| Compound | Space group | Case | Method | Ionization energy [eV] |
|---|---|---|---|---|
| ZrSn2PtSe8 | No. 5 | two-dimensional (2D) nanosheet, 1-layer slab | DFT (LDA) | 6.01 |